rock-salt CdS (Fm-3m) / TPSS (remark: doubtful: it includes the strain energy of another functional's geometry) / energy relative to zinc blende 67.16 meV/atom